Simulation summary

Q: What does PBE0-D3(BJ) on r²SCAN+rVV10 geometries give for one Ar atom in vitreous TiSi₂O₆ (at one cell's bottleneck, in a ring of 3 Ti, 4 Si and 7 O atoms, centred 2.19 Å from the nearest atom of the undisturbed glass, closest contact Ar to O 2.59 Å) (remark: not checked against measurements; a learned potential made the glass; counted from a lower form of the glass)?
A: The overall diffusion barrier along the optimal minimum-energy path (MEP) through the glass, referenced to the lowest-energy site is 1.49 eV.

Task: estimate the rev-vdW-DF2 on r²SCAN+rVV10 geometries result for one Kr atom in amorphous LaAlO3 (at one cell's bottleneck, in a ring of 2 Al, 2 La and 4 O atoms, centred 2.11 Å from the nearest atom of the undisturbed glass, closest contact Kr to O 2.54 Å) (remark: not checked against measurements; a learned potential made the glass; bonds of the glass change; a lower path may be missing; the energy may include a settling of the glass).
Answer: overall diffusion barrier along the optimal minimum-energy path (MEP) through the glass, referenced to the lowest-energy site 2.82 eV